am-InGaZnO₄, O atom (bonded to 2 In, 1 Ga and 1 Zn; 2.64 Å from the defect) at an O vacancy holding one H (charge -1; as H on metal; the missing O was bonded to 3 In and 1 Zn; nearest metals Zn at 1.7 Å, In at 2.0 Å, In at 2.3 Å, In at 2.3 Å and Zn at 3.0 Å); HSE06 on r2SCAN geometries (remark: such values missed their lab check; a learned potential made the glass; it may ionize in a larger cell; metals trap two of the electrons, and in HSE06 such forms are almost never as stable as charge +1); ¹⁷O QCC (C_Q): 3.69 MHz